| compound | system | functional | remark | result |
|---|---|---|---|---|
| dissociation of adsorbed SiH2I into adsorbed SiH2 and I on Mo/Si-terminated tetragonal MoSi2(110) | - | rev-vdW-DF2 | this method missed its lab check | activation barrier from the adsorbed reactant 0.28 eV |
| reaction Ti(NH3)CpCl3* → TiCpCl3* + NH3* on N/Ti-terminated TiN(100) | - | r2SCAN+rVV10//rev-vdW-DF2 | the same calculation in rev-vdW-DF2 missed its lab check | activation barrier from the adsorbed reactant 0.27 eV |
| reaction Ru(EtCp)(dmpd)* → Ru(CH3C(CH)CHC(CH2)CH3)(EtCp)* + H* on Ru(0001) precovered with 10.1 H per nm² | 1.59 nm² cell, dmpd: 2,4-dimethylpentadienyl | RPBE//rev-vdW-DF2 | the search may have missed a lower arrangement of the layer; the reactant is unbound in this method, so this means little | activation barrier from the adsorbed reactant 1.68 eV |
| the reaction MoH2(Cp)* → MoH(Cp)* + H* on Mo(110) | - | RPBE//rev-vdW-DF2 | the top lies below the separated reactants or products | activation barrier from the adsorbed reactant 0.37 eV |
| reaction Al(N(CH3)2)* → Al* + N(CH3)2* on Al-terminated θ-CuAl2(001) | - | RPBE//rev-vdW-DF2 | - | activation barrier from the adsorbed reactant 0.49 eV |
| surface reaction CH2CHCHC* → CHCHCHC* + H* on the Al-terminated γ-TiAl(110) surface | - | rev-vdW-DF2 | this method missed its lab check | activation barrier from the adsorbed reactant 0.59 eV |
| scission of SiHI* into SiH* and I* on the (100) face of the δ phase of Ni2Si terminated by Ni (axes b < a < c) | - | RPBE//rev-vdW-DF2 | - | activation barrier from the adsorbed reactant 0.41 eV |
| the reaction N2* → 2 N* on Si-terminated CoSi2(111) precovered with 16.1 Si per nm² | 1.12 nm² cell | rev-vdW-DF2 | this method missed its lab check on clean surfaces' barriers; the surface itself rearranges | activation barrier from the adsorbed reactant 1.58 eV; energy of the transition state relative to the gas-phase reactant 1.50 eV; energy of the transition state less that on the clean surface, both relative to the gas -0.55 eV |
| hfac ligand loss on Ir(211) (IrO(hfac)* → IrO* + hfac*) | hfac: hexafluoroacetylacetonate | rev-vdW-DF2 | this method missed its lab check; the saddle is mainly another motion than the bond's breaking | activation barrier from the adsorbed reactant 0.54 eV |
| SiHCl* → SiCl* + H* on the Si-terminated Mo5Si3(110) surface | - | optB88-vdW//rev-vdW-DF2 | the same calculation in rev-vdW-DF2 missed its lab check | activation barrier from the adsorbed reactant 0.64 eV |
| the reaction HCOOH* → HCOO* + H* on Rh(111) precovered with 6.0 Cl per nm² | 1.01 nm² cell | optB88-vdW//rev-vdW-DF2 | the same calculation in rev-vdW-DF2 missed its lab check on clean surfaces' barriers | activation barrier from the adsorbed reactant 0.57 eV; reverse activation barrier from the separately adsorbed products 0.73 eV; energy of the transition state less that on the clean surface, both relative to the gas 0.15 eV |
| dissociation of adsorbed CoH(PF3) into adsorbed Co(PF3) and H on Co(0001) | - | r2SCAN+rVV10//rev-vdW-DF2 | the same calculation in rev-vdW-DF2 missed its lab check; a ligand is bound by another atom than usual | activation barrier from the adsorbed reactant 0.06 eV |